Simulation summary

| formula | space group | system | functional | remark | result |
|---|---|---|---|---|---|
| HfGe$_{3}$Si$_{2}$N$_{8}$ | Pm | - | PBEsol | doubtful | hole effective mass m$_{h}$* harmonically averaged over directions 1.550 mₑ |
| NaLiAl$_{2}$O$_{4}$ | Pc | biaxial ε$_{∥}$ = +2%, (100) plane | WC | - | hole effective mass m$_{h}$* harmonically averaged over directions 2.646 mₑ |
| Al$_{3}$BP$_{4}$ | R3m | lattice fixed to that of Al$_{3}$BAs$_{4}$ | LDA | - | hole effective mass m$_{h}$* harmonically averaged over directions 0.278 mₑ |
| RbLiNb$_{2}$O$_{6}$ | R3 | - | LDA | doubtful: this method may have relaxed the cell to another structure than the given one | hole effective mass m$_{h}$* harmonically averaged over directions 5.438 mₑ |
| K$_{2}$VNbO$_{6}$ | Fm$\bar{3}$m | - | WC | doubtful | hole effective mass m$_{h}$* harmonically averaged over directions 1.445 mₑ |
| InGa2Al2N5 | R3m | - | WC | - | hole effective mass m$_{h}$* harmonically averaged over directions 0.607 mₑ |
| TlO$_{4}$Cl | F$\bar{4}$3m | biaxial ε$_{∥}$ = +0.75%, (110) plane | LDA | doubtful | hole effective mass m$_{h}$* harmonically averaged over directions 2.340 mₑ |
| YCl$_{3}$ | P6$_{3}$/m | under an applied pressure of 3 GPa | PBEsol | doubtful | hole effective mass m$_{h}$* harmonically averaged over directions 1.089 mₑ |
| MgHfO$_{3}$ | R3m | lattice fixed to that of MgTiO$_{3}$ | PBE | - | hole effective mass m$_{h}$* harmonically averaged over directions 1.549 mₑ |
| hexagonal CsMgCl$_{3}$ | P6$_{3}$/mmc | [0001] axis strained uniaxially by +1.5% | PBE | - | hole effective mass m$_{h}$* harmonically averaged over directions 2.377 mₑ; strain energy 0.850 meV/atom; uniaxial stress σ (positive in tension) 0.705 GPa |
| GeS | - | ultrathin sheet, +1.6% in-plane uniaxial strain perpendicular to the shortest lattice vector, other dimensions fixed | LDA | - | hole effective mass m$_{h}$* harmonically averaged over directions 0.214 mₑ |
| CdSn3O4 | P4mm | on the lattice of MgSn3O4 | rev-vdW-DF2 | doubtful: the gap is so narrow that the bands may be inverted | hole effective mass m$_{h}$* harmonically averaged over directions 0.769 mₑ |